First-principles data

Formula & System & Method & Remark & Isotropic part of the ⁶⁷Zn hyperfine interaction [MHz] & Principal ⁶⁷Zn HFCC (smallest in magnitude) [MHz] & Principal ⁶⁷Zn HFCC (middle in magnitude) [MHz] & Principal value of A(⁶⁷Zn) with the largest magnitude [MHz] \\
\hline
amorphous Ga-Zn-O with Ga:Zn = 1:5 & Zn atom (neighbours O at 1.92, 2.01, 2.04 and 2.05 Å; nearest metal Ga at 2.81 Å; 2.71 Å from the defect) at an O vacancy holding one H (charge 0; as H on metal; the missing O was bonded to 1 Ga and 2 Zn; nearest metals Zn at 1.8 Å, Zn at 2.1 Å, Zn at 2.7 Å, Zn at 2.8 Å and Ga at 2.8 Å) & HSE06 on r²SCAN geometries & not checked against measurements; a learned potential made the glass; the structure isn't a minimum in HSE06; the isotropic part lacks core polarization; this form is never the stable one in HSE06 & 10.3 & 9.5 & 10.3 & 11.2 \\